Sr2PtCu2 (Immm) by r2SCAN => ε$_{2}$ at 3 eV excluding the intraband (Drude) term 9.0, ε$_{2}$ at 5 eV excluding the intraband (Drude) term 4.7
ScZr$_{2}$Zn intermetallic (I4/mmm) by r2SCAN => ε$_{2}$ at 3 eV excluding the intraband (Drude) term 13, ε$_{2}$ at 5 eV excluding the intraband (Drude) term 7.2
Cu3GaGe (Pmmn) by r2SCAN => ε$_{2}$ at 3 eV excluding the intraband (Drude) term 8.6, ε$_{2}$ at 5 eV excluding the intraband (Drude) term 8.2
SmPdSb (samarium palladium antimonide) (P6$_{3}$/mmc) by r2SCAN => ε$_{2}$ at 0.5 eV excluding the intraband (Drude) term 2.9, ε$_{2}$ at 0.75 eV excluding the intraband (Drude) term 1.8, ε$_{2}$ at 1 eV excluding the intraband (Drude) term 8.1, ε$_{2}$ at 1.25 eV excluding the intraband (Drude) term 38, ε$_{2}$ at 1.5 eV excluding the intraband (Drude) term 23, ε$_{2}$ at 2 eV excluding the intraband (Drude) term 20
Sr$_{2}$MgSn$_{2}$ intermetallic (C2/m) by r2SCAN => ε$_{2}$ at 3 eV excluding the intraband (Drude) term 15, ε$_{2}$ at 5 eV excluding the intraband (Drude) term 4.6
NbV$_{3}$W$_{2}$ intermetallic (Cmmm) by r2SCAN => ε$_{2}$ at 0.5 eV excluding the intraband (Drude) term 60, ε$_{2}$ at 0.75 eV excluding the intraband (Drude) term 23, ε$_{2}$ at 1 eV excluding the intraband (Drude) term 19, ε$_{2}$ at 1.25 eV excluding the intraband (Drude) term 22, ε$_{2}$ at 1.5 eV excluding the intraband (Drude) term 21, ε$_{2}$ at 2 eV excluding the intraband (Drude) term 26
Sc4SiSeS2 (P2/m) by r2SCAN => ε$_{2}$ at 0.5 eV excluding the intraband (Drude) term 13, ε$_{2}$ at 0.75 eV excluding the intraband (Drude) term 12, ε$_{2}$ at 1 eV excluding the intraband (Drude) term 7.5, ε$_{2}$ at 1.25 eV excluding the intraband (Drude) term 7.4, ε$_{2}$ at 1.5 eV excluding the intraband (Drude) term 7.1, ε$_{2}$ at 2 eV excluding the intraband (Drude) term 9.7
Sc6AlBi2 (P-62m) by r2SCAN => ε$_{2}$ at 3 eV excluding the intraband (Drude) term 12, ε$_{2}$ at 5 eV excluding the intraband (Drude) term 8.1
TiBiSb (titanium bismuth antimonide) (Ima2) by r2SCAN => ε$_{2}$ at 0.5 eV excluding the intraband (Drude) term 45, ε$_{2}$ at 0.75 eV excluding the intraband (Drude) term 41, ε$_{2}$ at 1 eV excluding the intraband (Drude) term 32, ε$_{2}$ at 1.25 eV excluding the intraband (Drude) term 36, ε$_{2}$ at 1.5 eV excluding the intraband (Drude) term 32, ε$_{2}$ at 2 eV excluding the intraband (Drude) term 30
Ca3Pd4Ga7 (C2/m) by r2SCAN => ε$_{2}$ at 3 eV excluding the intraband (Drude) term 8.0, ε$_{2}$ at 5 eV excluding the intraband (Drude) term 5.3
La$_{6}$RhIr$_{2}$Pd intermetallic (R3) by r2SCAN => ε$_{2}$ at 0.5 eV excluding the intraband (Drude) term 50, ε$_{2}$ at 0.75 eV excluding the intraband (Drude) term 37, ε$_{2}$ at 1 eV excluding the intraband (Drude) term 33, ε$_{2}$ at 1.25 eV excluding the intraband (Drude) term 28, ε$_{2}$ at 1.5 eV excluding the intraband (Drude) term 22, ε$_{2}$ at 2 eV excluding the intraband (Drude) term 13
SrIr$_{4}$SnP$_{2}$ (strontium iridium tin phosphide) (P4/mmm) by r2SCAN => ε$_{2}$ at 0.5 eV excluding the intraband (Drude) term 85, ε$_{2}$ at 0.75 eV excluding the intraband (Drude) term 24, ε$_{2}$ at 1 eV excluding the intraband (Drude) term 12, ε$_{2}$ at 1.25 eV excluding the intraband (Drude) term 9.4, ε$_{2}$ at 1.5 eV excluding the intraband (Drude) term 14, ε$_{2}$ at 2 eV excluding the intraband (Drude) term 15
Pd$_{2}$In$_{3}$ intermetallic (P$\bar{3}$m1) by r2SCAN => ε$_{2}$ at 0.5 eV excluding the intraband (Drude) term 33, ε$_{2}$ at 0.75 eV excluding the intraband (Drude) term 17, ε$_{2}$ at 1 eV excluding the intraband (Drude) term 11, ε$_{2}$ at 1.25 eV excluding the intraband (Drude) term 17, ε$_{2}$ at 1.5 eV excluding the intraband (Drude) term 22, ε$_{2}$ at 2 eV excluding the intraband (Drude) term 21
CaLaNi$_{6}$Pd$_{2}$B$_{2}$ (P6/mmm) by r2SCAN => ε$_{2}$ at 3 eV excluding the intraband (Drude) term 12, ε$_{2}$ at 5 eV excluding the intraband (Drude) term 6.6
Cu$_{12}$GeSi$_{3}$ (P4/mmm) by r2SCAN => ε$_{2}$ at 0.5 eV excluding the intraband (Drude) term 21, ε$_{2}$ at 0.75 eV excluding the intraband (Drude) term 19, ε$_{2}$ at 1 eV excluding the intraband (Drude) term 26, ε$_{2}$ at 1.25 eV excluding the intraband (Drude) term 27, ε$_{2}$ at 1.5 eV excluding the intraband (Drude) term 23, ε$_{2}$ at 2 eV excluding the intraband (Drude) term 7.3
YHf$_{3}$Zr$_{2}$N$_{6}$ (yttrium hafnium zirconium nitride) (C2/m) by r2SCAN => ε$_{2}$ at 0.5 eV excluding the intraband (Drude) term 64, ε$_{2}$ at 0.75 eV excluding the intraband (Drude) term 58, ε$_{2}$ at 1 eV excluding the intraband (Drude) term 54, ε$_{2}$ at 1.25 eV excluding the intraband (Drude) term 25, ε$_{2}$ at 1.5 eV excluding the intraband (Drude) term 12, ε$_{2}$ at 2 eV excluding the intraband (Drude) term 4.3
AgZn$_{4}$Ga$_{5}$ intermetallic (C2/m) by r2SCAN => ε$_{2}$ at 3 eV excluding the intraband (Drude) term 8.7, ε$_{2}$ at 5 eV excluding the intraband (Drude) term 2.1
TiRuRhPt (Pmmm) by r2SCAN => ε$_{2}$ at 0.5 eV excluding the intraband (Drude) term 49, ε$_{2}$ at 0.75 eV excluding the intraband (Drude) term 27, ε$_{2}$ at 1 eV excluding the intraband (Drude) term 30, ε$_{2}$ at 1.25 eV excluding the intraband (Drude) term 40, ε$_{2}$ at 1.5 eV excluding the intraband (Drude) term 39, ε$_{2}$ at 2 eV excluding the intraband (Drude) term 47
CaMg8Rh4 (I4/mmm) by r2SCAN => ε$_{2}$ at 3 eV excluding the intraband (Drude) term 11, ε$_{2}$ at 5 eV excluding the intraband (Drude) term 3.8
Ho$_{2}$Ni$_{2}$Pb intermetallic (Cmmm) by r2SCAN => ε$_{2}$ at 0.5 eV excluding the intraband (Drude) term 54, ε$_{2}$ at 0.75 eV excluding the intraband (Drude) term 43, ε$_{2}$ at 1 eV excluding the intraband (Drude) term 22, ε$_{2}$ at 1.25 eV excluding the intraband (Drude) term 21, ε$_{2}$ at 1.5 eV excluding the intraband (Drude) term 21, ε$_{2}$ at 2 eV excluding the intraband (Drude) term 16
Y$_{4}$Rh$_{3}$Ir intermetallic (P4/mmm) by r2SCAN => ε$_{2}$ at 0.5 eV excluding the intraband (Drude) term 97, ε$_{2}$ at 0.75 eV excluding the intraband (Drude) term 56, ε$_{2}$ at 1 eV excluding the intraband (Drude) term 33, ε$_{2}$ at 1.25 eV excluding the intraband (Drude) term 21, ε$_{2}$ at 1.5 eV excluding the intraband (Drude) term 15, ε$_{2}$ at 2 eV excluding the intraband (Drude) term 8.8
IrIn$_{6}$ intermetallic (P4/mmm) by r2SCAN => ε$_{2}$ at 0.5 eV excluding the intraband (Drude) term 91, ε$_{2}$ at 0.75 eV excluding the intraband (Drude) term 106, ε$_{2}$ at 1 eV excluding the intraband (Drude) term 81, ε$_{2}$ at 1.25 eV excluding the intraband (Drude) term 42, ε$_{2}$ at 1.5 eV excluding the intraband (Drude) term 34, ε$_{2}$ at 2 eV excluding the intraband (Drude) term 23
LaAgAl$_{6}$ intermetallic (P4/mmm) by r2SCAN => ε$_{2}$ at 0.5 eV excluding the intraband (Drude) term 86, ε$_{2}$ at 0.75 eV excluding the intraband (Drude) term 44, ε$_{2}$ at 1 eV excluding the intraband (Drude) term 34, ε$_{2}$ at 1.25 eV excluding the intraband (Drude) term 30, ε$_{2}$ at 1.5 eV excluding the intraband (Drude) term 28, ε$_{2}$ at 2 eV excluding the intraband (Drude) term 26
Ca$_{3}$N$_{4}$ (calcium nitride) (C2/m) by r2SCAN => ε$_{2}$ at 3 eV excluding the intraband (Drude) term 0.10, ε$_{2}$ at 5 eV excluding the intraband (Drude) term 2.8
Sr$_{5}$Pd$_{2}$Zn$_{5}$ intermetallic (C2/m) by r2SCAN => ε$_{2}$ at 0.5 eV excluding the intraband (Drude) term 73, ε$_{2}$ at 0.75 eV excluding the intraband (Drude) term 59, ε$_{2}$ at 1 eV excluding the intraband (Drude) term 35, ε$_{2}$ at 1.25 eV excluding the intraband (Drude) term 21, ε$_{2}$ at 1.5 eV excluding the intraband (Drude) term 15, ε$_{2}$ at 2 eV excluding the intraband (Drude) term 9.5
Mg$_{3}$Rh$_{3}$Ga intermetallic (Cmmm) by r2SCAN => ε$_{2}$ at 3 eV excluding the intraband (Drude) term 9.5, ε$_{2}$ at 5 eV excluding the intraband (Drude) term 7.0
YMgNi$_{4}$Sn$_{2}$ intermetallic (R$\bar{3}$m) by r2SCAN => ε$_{2}$ at 0.5 eV excluding the intraband (Drude) term 52, ε$_{2}$ at 0.75 eV excluding the intraband (Drude) term 24, ε$_{2}$ at 1 eV excluding the intraband (Drude) term 21, ε$_{2}$ at 1.25 eV excluding the intraband (Drude) term 17, ε$_{2}$ at 1.5 eV excluding the intraband (Drude) term 15, ε$_{2}$ at 2 eV excluding the intraband (Drude) term 12
Sc10Si3Sb3 (P-62m) by r2SCAN => ε$_{2}$ at 3 eV excluding the intraband (Drude) term 12, ε$_{2}$ at 5 eV excluding the intraband (Drude) term 10
Sc$_{3}$Pt$_{2}$AuIn$_{3}$ intermetallic (P$\bar{6}$2m) by r2SCAN => ε$_{2}$ at 0.5 eV excluding the intraband (Drude) term 16, ε$_{2}$ at 0.75 eV excluding the intraband (Drude) term 10, ε$_{2}$ at 1 eV excluding the intraband (Drude) term 11, ε$_{2}$ at 1.25 eV excluding the intraband (Drude) term 31, ε$_{2}$ at 1.5 eV excluding the intraband (Drude) term 34, ε$_{2}$ at 2 eV excluding the intraband (Drude) term 28
Zr$_{8}$C$_{4}$ON$_{3}$ (R$\bar{3}$m) by r2SCAN => ε$_{2}$ at 0.5 eV excluding the intraband (Drude) term 56, ε$_{2}$ at 0.75 eV excluding the intraband (Drude) term 19, ε$_{2}$ at 1 eV excluding the intraband (Drude) term 10, ε$_{2}$ at 1.25 eV excluding the intraband (Drude) term 16, ε$_{2}$ at 1.5 eV excluding the intraband (Drude) term 7.8, ε$_{2}$ at 2 eV excluding the intraband (Drude) term 3.8
Sr$_{2}$Au$_{4}$Ga$_{3}$Bi intermetallic (P$\bar{4}$m2) by r2SCAN => ε$_{2}$ at 0.5 eV excluding the intraband (Drude) term 80, ε$_{2}$ at 0.75 eV excluding the intraband (Drude) term 44, ε$_{2}$ at 1 eV excluding the intraband (Drude) term 32, ε$_{2}$ at 1.25 eV excluding the intraband (Drude) term 24, ε$_{2}$ at 1.5 eV excluding the intraband (Drude) term 19, ε$_{2}$ at 2 eV excluding the intraband (Drude) term 16
Ba$_{2}$SrAl$_{2}$Ge$_{2}$ (barium strontium aluminum germanide) (Immm) by r2SCAN => ε$_{2}$ at 3 eV excluding the intraband (Drude) term 14, ε$_{2}$ at 5 eV excluding the intraband (Drude) term 6.1